Calculated properties

Task: estimate the PBE+D3(BJ) result for Ag-site Zn (Zn_Ag) in bromargyrite (AgBr) (1/16 substitution) (remark: doubtful: it includes the strain energy of another functional's geometry).
Answer: substitution energy 0.40 eV